First-principles data

1. RuFe2Ni (P4/mmm, No. 123): PBEsol magnetization M 1.28 μ_B/atom